Simulation summary

Formula & Space group & Theory & Mean distance d$_{avg}$ of the 10 nearest atoms from the Zr site [Å] \\
\hline
ZrPt$_{7}$Si$_{5}$Ge$_{3}$ & No. 6 & PBEsol & 2.853 \\
TiZrVSi$_{6}$ & No. 3 & r2SCAN & 2.721 \\